DFT results

| formula | symmetry | system | method | remark | result |
|---|---|---|---|---|---|
| non-crystalline InGaZnO4 | - | O atom (bonded to 2 Ga and 1 Zn; 3.67 Å from the defect) at interstitial H (charge -1; as a hydroxyl; nearest metals Ga at 2.2 Å, Zn at 2.3 Å, Ga at 2.7 Å, Ga at 2.7 Å and In at 3.0 Å) | HSE06 on r²SCAN geometries | such values missed their lab check; a learned potential made the glass; metals trap two of the electrons, and in HSE06 such forms are almost never as stable as charge +1 | ¹⁷O quadrupole coupling constant (C_Q) 4.42 MHz |
| gas-phase ion-pair formation e⁻ + SiCl3(Me-amd) → SiCl3⁻ + Me-amd⁺ (rearranged) + e⁻ | - | Me-amd: N,N'-dimethylacetamidinato | B2GP-PLYP-D3(BJ)//ωB97X-D3(BJ) | not checked against measurements | Eth (thermochemical, 0 K) 9.69 eV |
| gaseous SiF3(O2CH) | - | name: trifluoro(formato)silane | ωB97X-D3(BJ) | - | maximum F-Si-O angle 156 degrees; O–Si–O valence angle 51 degrees |
| gaseous ZnCl | - | name: zinc monochloride | ωB97M-V//ωB97X-D3(BJ) | - | Zn 4s character of the vertically ionized orbital 65 %; Cl 3p character of the vertically ionized orbital 23 %; residual weight of the vertically ionized orbital after projecting out the occupied free-atom shells 11 %; r_rms of the orbital vacated on vertical ionisation 1.8 Å |
| amorphous multicomponent oxide with In, Ga and Zn cations in a mole ratio of 1:1:2 | - | O atom (bonded to 1 In and 2 Zn at 1.88 to 2.06 Å), quenched structure 3, no defects | r²SCAN | such values missed their lab check; a learned potential made the glass | ¹⁷O quadrupole coupling constant (C_Q) 3.96 MHz; EFG asymmetry parameter η 0.64 |
| wurtzite AlN | P63mc | interstitial C, charge -2, no free-carrier scattering, 1e20 defects/cm³ | PBEsol (partly with r²SCAN force constants) + T-matrix and Boltzmann transport | the same calculation in r2SCAN missed its lab check on dopants that give free carriers; the defect's scattering is probably a little low; from a small supercell, whose images affect the defect strongly | average phonon-defect scattering rate at 2 THz 1.9 ns⁻¹; average phonon-defect scattering rate at 3 THz 12 ns⁻¹; average phonon-defect scattering rate at 4 THz 51 ns⁻¹; average phonon-defect scattering rate at 6 THz 200 ns⁻¹; average phonon-defect scattering rate at 8 THz 150 ns⁻¹; average phonon-defect scattering rate at 12 THz 140 ns⁻¹ |
| Cu_2 cluster on a 1T-PtSe2 monolayer | - | most stable flat-lying geometry | r²SCAN+rVV10 | - | r_min(Cu-Cu) within the cluster 2.37 Å; shortest bond length to surface Se 2.36 Å; net atomic charge summed over the cluster, Bader method 0.57 e; net spin magnetisation of the cluster by Hirshfeld partitioning 0.0 μB; adhesion energy of the cluster to the support, without cluster relaxation energy (positive = attractive) 2.36 eV |
| wurtzite GaN | P63mc | vacancy of Ga next to a vacancy of N, charge +1, spin 1/2, about C1 symmetry, nucleus: Ga with 4 N at 1.92 to 1.95 Å, 1.92 Å from the atom with the most spin | PBEsol on HSE06 geometries | the isotropic part lacks core polarization | ⁶⁹Ga isotropic hyperfine coupling -82.6 MHz; b(⁶⁹Ga) (axial hf term, A∥ = a + 2b) 0.93 MHz |
| NiSi (MnP-type), (101) twin boundary, Al on Si site | - | X_Si substitutional at the GB, distance to GB plane 3.2 Å, one X atom per 1.01 nm² | r²SCAN | not checked against measurements | solute binding energy relative to a substitutional site in bulk NiSi, negative if bound -0.12 eV |
| α-quartz SiO2 | P3221, no. 154 | Os incorporated on the Si sublattice, charge-state-specific ground-state geometry | HSE | the supercell may bias an open shell's anisotropy; not checked against measurements | ΔE_form at ε_vol = -1.5% (hydrostatic), q = +1, EF at VBM 18 meV; ΔE_form at ε_vol = +1.5% (hydrostatic), q = +1, EF at VBM -12 meV; change in defect formation energy at -2% biaxial strain in the (001) plane for charge state +1, with the Fermi level at the VBM -29 meV; change in defect formation energy at +2% biaxial strain in the (001) plane for charge state +1, with the Fermi level at the VBM 60 meV; formation energy at -1% strain under [100] uniaxial stress relative to the unstrained crystal, charge state +1, energetically most favourable orientation, Fermi level at the valence band maximum -20 meV; formation energy at +1% strain under [100] uniaxial stress relative to the unstrained crystal, charge state +1, energetically most favourable orientation, Fermi level at the valence band maximum -3 meV |
| isolated neutral Pd–Cs atom pair | - | collision: head-on, energy: CM frame, electronic state: lowest found | scalar-relativistic LDA | not checked against measurements | apsis of the collision at 1000 eV 0.723 Å; apsis of the collision at 3000 eV 0.523 Å |
| the gas-phase reaction [Mo(OH)5]2 → 2 Mo(OH)5 | - | - | a collision-limit estimate on ωB97M-V//PBE0-D3(BJ) | not checked against measurements; a ground state's spin is unsure | log₁₀ of the upper-bound high-pressure-limit rate coefficient in s⁻¹ at 200 °C 11.9 |
| gas-phase EI fragmentation GeOBr + e⁻ → [GeO]⁺ + Br + 2e⁻ | - | - | B2GP-PLYP-D3(BJ)//ωB97X-D3(BJ) | not checked against measurements | Eth (thermochemical, 0 K) 11.64 eV |
| Si0.5Ge0.5(100)-(2×1), with one H on each dimer atom | - | etch step (*Si)SiF3 + HF(g) → *SiH + SiF4(g) (HF breaking the last Si-Si back bond; once the site has reacted with 2 HF), at the Si that starts bonded to F at 1.58, F at 1.59, F at 1.59 and Si at 2.33 Å, whose 2.33 Å bond breaks, 1.22 nm² cell | RPBE//r²SCAN+rVV10 | not checked against measurements; may include the relief of strain in an etched pit; one random arrangement of the alloy | ΣE(isolated products) − ΣE(isolated reactants) -1.73 eV; energy change on forming the adsorbed products from the separated reactants -1.55 eV; desorption energy of the gas-phase product -0.17 eV |
| fcc NbH2 | - | r2SCAN-relaxed structure | r²SCAN + Boltzmann transport with a constant relaxation time | this method missed its lab check on Hall coefficients for a constant mean free path | low-field Hall coefficient R0 at T = 295 K -1.69 ×10⁻¹⁰ m³/C |
| the aqueous cleavage of the Ge-O bond of GeF3-OGe(OH)3 (a cluster model of GeO2) by H3PO4 | - | 3 further explicit waters, etchant at 1 mol/L, associative path | ωB97M-V/SMD//B3LYP-D4 | this method missed its lab check; no saddle was found, so a constrained structure stands in for it | ΔEel(separated reactants → TS1, Ge–O formation + H transfer) -54.6 kJ mol⁻¹ |
| glassy Nb2O5 | - | reaction Nb-O + H2O → Nb-OH + H-O of one molecule with one Nb-O bond, for one 3.99 Å Nb–O bond chosen for its low-energy transition state, attacked Nb coordinated by 6 O, leaving O by 2 Nb, Nb–O–Nb angles 55° and 167° to that bond | PBE0-D3(BJ) on r²SCAN+rVV10 geometries | a learned potential made the glass; the molecule splits at another bond first; the attacked bond doesn't fully break | computed cell bandgap at the Γ point after the reaction 4.89 eV |
| PhEt adsorbed on Ru(10-11) | - | PhEt: ethylbenzene | detailed balance with unit sticking on optB88-vdW//rev-vdW-DF2 | the same calculation in rev-vdW-DF2 missed its lab check on binding energies | log10 of the desorption rate constant in s⁻¹ at 200 °C -8.8; log10 of the desorption rate constant in s⁻¹ at 300 °C -4.0; log10 of the desorption rate constant in s⁻¹ at 400 °C -0.6 |
| Nb4CoP | P4/mcc | r2SCAN structure | r²SCAN + Boltzmann transport with a constant relaxation time | this method missed its lab check on Hall coefficients for a constant mean free path; the mean Hall coefficient's sign depends on the scattering that is assumed | low-field ordinary Hall constant at 295 K for a field applied along the a direction (positive if hole-like) -6.73 ×10⁻¹⁰ m³/C; 295 K low-field ordinary Hall coefficient (B along c, electrons negative, holes positive) -1.14 ×10⁻¹⁰ m³/C; ordinary RH at 295 K (low-field limit, directional average, negative if electron-like) -4.87 ×10⁻¹⁰ m³/C |
| an interstitial O2 molecule in amorphous In-Ga oxide (In:Ga = 1:5) | - | at a site beside a void where it rests at charge 0 as a triplet O2 molecule, with O bonded to no metal, and O bonded to no metal | DD-PBE0 | a learned potential made the glass; not checked against measurements, and a related check on crystals missed; one site in one model; includes a lasting rearrangement of the glass | effective correlation energy U_eff 0.34 eV |
| asymmetric 45.0° grain boundary (4 -4 1)/(-1 -14 10) (Σ99) in CsCl-type NiAl | - | - | r²SCAN | not checked against measurements | GBE 1.38 J/m2 |
| isolated neutral Li–K atom pair | - | lowest state found, referenced to the free atoms | scalar-relativistic CCSD(T) | not checked against measurements | interatomic potential at 1.2 Å 12.40 eV; interatomic potential at 1.3 Å 8.591 eV; interatomic potential at 1.4 Å 6.046 eV; interatomic potential at 1.5 Å 4.334 eV; interatomic potential at 1.6 Å 3.166 eV; interatomic potential at 1.8 Å 1.749 eV |
| IrF(ads) on CO-precovered Ir(211) with a CO areal density of 7.3 × 10^14 cm⁻² | - | slab cell with a surface area of 1.09 nm² | rev-vdW-DF2 | this method missed its lab check on clean surfaces; the layer rearranges into a higher form than its reference, and a lower one may exist; the layer has a lower arrangement that the search missed | formation energy referenced to solid Ir and gas-phase HF and H2 0.27 eV; adsorption energy penalty vs. the clean surface (positive = weaker binding) 0.51 eV |
| reaction BBr3(CO)(g) + e⁻ → BBr3(g) + CO⁺(g) + 2e⁻ | - | - | CCSD(T)//ωB97X-D3(BJ) | not checked against measurements | Eth (thermochemical, 0 K) 13.99 eV |